Simulation summary

| Crystal | System | Functional | Mean bond length from Ba to the ligand's phosphoryl O [Å] | Mean bond length from Ba to water [Å] | Number of hydrogen bonds donated to the outer waters | Number of hydrogen bonds accepted from the outer waters |
|---|---|---|---|---|---|---|
| neutral complex [Ba(HPO4)(H2O)7] in water | dodecahedral, singlet, ligand bound by 1 phosphoryl O, protonated at phosphoryl O; ligand, in any protonation state: phosphate | B3LYP-D4/C-PCM with 12 explicit outer waters | 2.696 | 2.877 | 11 | 10 |